Computed values

Q: What does ωB97M-V without VV10//ωB97X-D3(BJ) give for gaseous Fe(CO)4(PMe3) (name: tetracarbonyl(trimethylphosphine)iron) (remark: not checked against measurements)?
A: The mean static electronic polarizability is 22.2 Å³.

Task: estimate the ωB97M-V without VV10//ωB97X-D3(BJ) result for gaseous Sc(NH2)(NEtMe)2 (name: amidobis(ethylmethylamido)scandium) (remark: not checked against measurements).
Answer: mean static electronic polarizability 21.3 Å³